## (110)-oriented tetragonal AlCoIrTi surface [P4mm], 8.5 Å film
DFT-HSE06 results
density of states within about 0.2 eV of the Fermi level: 0.226 states/eV per atom

## tetragonal PtTi [P4/mmm]
r2SCAN+SOC results
density of states within about 0.2 eV of the Fermi level: 1.016 states/eV per atom
mean Fermi velocity: 4.036 10⁵ m/s

## (10-10)-oriented hexagonal InRhLa surface [P-62m], 19.6 Å film
DFT-PBEsol results
density of states within about 0.2 eV of the Fermi level: 0.726 states/eV per atom

## MgPd4Sn2 [R-3m], (0001) surface, 14.5 Å film
r2SCAN+SOC results
density of states within about 0.2 eV of the Fermi level: 0.470 states/eV per atom